First-principles data

compound & symmetry & functional & result \\
\hline
Ba₄Sr₈Ca₄LaAsS₁₆ & I4/m & HSE06 & theoretical least direct gap 1.61 eV; theoretical band gap with spin-orbit coupling 1.60 eV \\
Hg₃WO₅ & P3m1 & r2SCAN & theoretical least direct gap 1.62 eV \\